1. Si0.125Ge0.875/In0.0625Al0.75Ga0.1875As0.8125P0.1875 on GaAs(110): HSE06 + spin-orbit coupling (remark: this method failed a lab check: barrier for electrons) ΔE_c (second layer relative to the first layer) 0.125 eV
2. LiAlSi (110) [F-43m]/GaAs (110) [F-43m]: r2SCAN+rVV10 work of separation W_sep 1.89 J/m2, minimum interfacial distance 2.45 Å, interface dipole (ID) -0.601 eV